DFT results

With AM05, we obtain for BaF6PbSr (Imm2, #44) (remark: doubtful: it includes the strain energy of another functional's geometry) a ΔH_mix relative to Ba2PbF6 (Immm) and Sr2PbF6 (Immm) of 5.892 meV per atom.